formula & space group & case & method & remark & result \\
\hline
Ca2ZrTiO6 & C2/m & - & DFT-HSE06 & - & calculated energy gap 4.37 eV \\
hexagonal yttrium palladium phosphide (YPdP) & P63/mmc & (0001) biaxial strain, ε = +2% & DFT (LDA) & - & strain energy 11.81 meV per atom; average in-plane stress (σxx + σyy)/2 (tensile > 0) 5.433 GPa \\
trigonal ordered Sr0.5Ca0.5AuSn & P-3m1 & - & DFT-HSE06 & without LO-TO splitting & highest-frequency Γ mode without LO–TO splitting 206 cm-1 \\
Ca2HgO3 & R-3m & - & DFT (LDA) & - & hole eff. mass (directional harmonic avg.) 1.052 m0 \\
hexagonal Sc2PBi & P63/mmc & (11-20) biaxial strain, ε = +1.5% & DFT (LDA) & doubtful: it relaxed to a cell whose proportions differ from the given one's by over 8% & density of states within about 0.2 eV of the Fermi energy 0.664 states/eV per atom; strain energy 2.454 meV per atom; average in-plane stress (σxx + σyy)/2 (tensile > 0) 1.377 GPa \\
monoclinic ordered K1.5Rb0.5GeAs2 & Cm & [100] axis strained uniaxially by +2% & DFT-PBEsol & - & lowest zone-centre optic mode frequency (negative when imaginary) 56.88 cm-1 \\
tetragonal In3BN2P2 & P-4m2 & (001) biaxial strain, ε = +0.75% & PET-OMAD-S (machine-learned potential) & - & lowest zone-centre optic mode frequency (negative when imaginary) 73.98 cm-1 \\
orthorhombic cesium aluminum telluride (CsAlTe2) & Ama2 & - & DFT-PBEsol & without LO-TO splitting & highest-frequency Γ mode without LO–TO splitting 363 cm-1 \\